Simulation summary

## SiMe3(NHSiMe3) adsorbed on bare GaAs(110), coverage 0.74 per nm², intact
r2SCAN+rVV10 results
length of the shortest adsorbate-to-surface N-Ga bond: 2.24 angstrom
largest Si-N bond length change, adsorbed minus free molecule: 0.096 angstrom
largest N-H bond length change, adsorbed minus free molecule: 0.019 angstrom